Compound  Space group  Case  Theory  Result
ZnGa₄GeN₆  Cm  point defect B_Ga (site 1 of 2), 1 of 12 replaced  GW (G0W0@HSE06)  theoretical widest gap near the Fermi level 2.939 eV; theoretical gap between filled and empty levels 2.939 eV
Pt₅Zn  P4/mmm  -  HSE06  density of states within about 0.4 eV of the Fermi level 0.769 states/eV per atom